Computed values

According to r2SCAN molecular dynamics, one impact of a neutral 50 eV Ar atom on fluorinated monoclinic HfO2(-111), with 18.3 F per nm², after adding 6.1 HF per nm² (incident along the normal, aimed at a point 0.1 Å from the highest Hf atom, on a line that passes 1.11 Å from F 1.6 Å above the top and 1.72 Å from F 1.2 Å above the top, slab at 0 K, depths below the host's highest atom, negative above it) (remark: the total energy wasn't well conserved; one trajectory, not a mean) has a lattice kinetic energy of the slab at time 346.5 fs of 10.53 eV. At the r2SCAN molecular dynamics level, one impact of a neutral 15 eV Ar atom on initially bare Si(100), with buckled dimers (p(2×2)), after adding 10.2 Cl per nm² (incident along the normal, aimed at a point 0.1 Å from the highest atom, which is Cl, on a line that passes 0.10 Å from Cl 1.0 Å above the top and 1.68 Å from Si at the top, slab at 0 K, depths below the host's highest atom, negative above it) (remark: one trajectory, not a mean) shows a lattice kinetic energy of the slab at time 107.2 fs of 4.35 eV, a lattice kinetic energy of the slab at time 149.2 fs of 5.29 eV, a lattice kinetic energy of the slab at time 233.2 fs of 5.18 eV, a lattice kinetic energy of the slab at time 359.2 fs of 3.85 eV, a lattice kinetic energy of the slab at time 485.2 fs of 4.17 eV and a lattice kinetic energy of the slab at time 569.2 fs of 3.29 eV.